1. clean platinum (111) surface, ordered monolayer of the sulfonic acid C12H26O3S (R-SO3H → RSO3* + ½ H2, R = dodecyl), 5 molecules per nm², 1 per cell: optB88-vdW on rev-vdW-DF2 geometries (remark: not checked against measurements; noisy by about 0.05 eV) work function of the bare surface 5.99 eV
2. protonolysis reaction WO2Cl2(g) + CH3SH(g) → WO2(CH3S)Cl(g) + HCl(g): ωB97X-D3(BJ) molar activation entropy from infinitely separated reactants along the singlet reaction path at 1 bar and 298 K -165.1 J/(mol K), zero-point energy of the singlet transition state relative to the separated reactants -3.9 kJ mol⁻¹
3. the gas-phase reaction InMe2(NiPr2) → InHMe2 + iPrN=CMe2: transition-state theory on ωB97M-V//PBE0-D3(BJ) (remark: not checked against measurements) log10[k∞(200 °C)/s⁻¹] -0.5, log10[k∞(300 °C)/s⁻¹] 2.0
4. amorphous In-Ga-Zn-O (In:Ga:Zn = 1:3:6), O atom (bonded to 3 In and 1 Zn at 2.08 to 2.24 Å), defect-free, quenched sample 7: r2SCAN (remark: such values missed their lab check; a learned potential made the glass) ¹⁷O quadrupole coupling C_Q (eQV_zz/h) -3.03 MHz, quadrupolar asymmetry 0.42